{"formula": "hexagonal cobalt monoselenide", "sg": "P63/mmc", "case": "(11-20) slab, 7.1 Å film", "xc": "SevenNet-l3i5 (machine-learned potential)", "surface energy σ [J m⁻²]": 0.07}